First-principles data

CuSrAs2O7 (space group P21/c, no. 14); r2SCAN; nearest neighbours (As–O): 1.65 Å; nearest neighbours (Cu–O): 1.91 Å; nearest neighbours (Sr–O): 2.51 Å
MgKRb2F6 (space group I4/m, no. 87); r2SCAN; nearest neighbours (Mg–F): 1.96 Å; nearest neighbours (K–F): 2.54 Å; nearest neighbours (Rb–F): 2.88 Å
Nd2Pd3Ge5 (space group Ibam); r2SCAN; nearest neighbours (Pd–Ge): 2.44 Å; nearest neighbours (Nd–Ge): 3.07 Å
Ba2Ni3As4 (space group Fmmm); r2SCAN; nearest neighbours (Ni–As): 2.31 Å; nearest neighbours (Ba–As): 3.34 Å
LaMnSe3 (space group P21/c); r2SCAN+rVV10; nearest neighbours (Mn–Se): 2.46 Å; nearest neighbours (La–Se): 3.04 Å
Fe3LiCs2F12 (space group R-3m, no. 166); r2SCAN+U; nearest neighbours (Fe–F): 1.87 Å; nearest neighbours (Li–F): 2.03 Å; nearest neighbours (Cs–F): 3.11 Å
Ta2ZrC (space group Cmmm, no. 65); r2SCAN; nearest neighbours (Ta–C): 2.14 Å; nearest neighbours (Zr–C): 2.42 Å
Cu4SrAs3 (space group P4/mmm, no. 123); r2SCAN; nearest neighbours (Cu–As): 2.46 Å; nearest neighbours (Sr–As): 3.25 Å
TaPb2K3S6 (space group C2/m, no. 12); r2SCAN+rVV10; nearest neighbours (Ta–S): 2.49 Å; nearest neighbours (Pb–S): 2.92 Å; nearest neighbours (K–S): 3.06 Å
Sc8Mg (space group Fmmm); r2SCAN; nearest neighbours (Sc–Sc): 3.19 Å; nearest neighbours (Sc–Mg): 3.25 Å
NpSe2BrCl (space group P-1, no. 2); r2SCAN+rVV10; nearest neighbours (Se–Se): 2.32 Å; nearest neighbours (Np–Cl): 2.72 Å; nearest neighbours (Np–Br): 2.88 Å
Mn4CuS8 (space group F-43m, no. 216); r2SCAN; nearest neighbours (Cu–S): 2.25 Å; nearest neighbours (Mn–S): 2.35 Å
Rh3ZrSc2 (space group Cmmm, no. 65); r2SCAN; nearest neighbours (Zr–Rh): 2.78 Å; nearest neighbours (Sc–Rh): 2.80 Å
Cs3HgZn2F9 (space group P-3m1); r2SCAN; nearest neighbours (Zn–F): 2.05 Å; nearest neighbours (Hg–F): 2.33 Å; nearest neighbours (Cs–F): 3.03 Å
Co2Ni5Cu2 (space group C2/m); r2SCAN; nearest neighbours (Co–Co): 2.42 Å; nearest neighbours (Ni–Ni): 2.42 Å; nearest neighbours (Co–Ni): 2.44 Å; nearest neighbours (Cu–Cu): 2.47 Å
orthorhombic BaBr2 (space group Pnma); r2SCAN+rVV10; nearest neighbours (Ba–Br): 3.21 Å
ZnBaOSe (space group Cmcm, no. 63); r2SCAN; nearest neighbours (Zn–O): 1.98 Å; nearest neighbours (Zn–Se): 2.43 Å; nearest neighbours (Ba–O): 2.90 Å
C13H18N4O2S (space group P-1, no. 2); r2SCAN+rVV10; nearest neighbours (C–S): 1.70 Å
ZnCuMg2 (space group P4/mmm, no. 123); r2SCAN; nearest neighbours (Mg–Cu): 2.71 Å; nearest neighbours (Mg–Zn): 2.81 Å
InMgSc (space group P3m1, no. 156); r2SCAN; nearest neighbours (Mg–In): 2.96 Å; nearest neighbours (Sc–In): 2.96 Å; nearest neighbours (Sc–Mg): 3.07 Å
BaNaBS3 (space group C2/m, no. 12); r2SCAN; nearest neighbours (B–S): 1.81 Å; nearest neighbours (Na–S): 2.75 Å; nearest neighbours (Ba–S): 3.25 Å
TaZr3Hf2N6 (space group C2/m, no. 12); r2SCAN; nearest neighbours (Hf–N): 2.23 Å; nearest neighbours (Ta–N): 2.24 Å; nearest neighbours (Zr–N): 2.29 Å
ScCuLa2Te5 (space group Cmc21, no. 36); r2SCAN+rVV10; nearest neighbours (Cu–Te): 2.58 Å; nearest neighbours (Sc–Te): 2.79 Å; nearest neighbours (La–Te): 3.21 Å
Ir3Ti5 (space group P63/mcm, no. 193); r2SCAN; nearest neighbours (Ti–Ti): 2.54 Å; nearest neighbours (Ti–Ir): 2.63 Å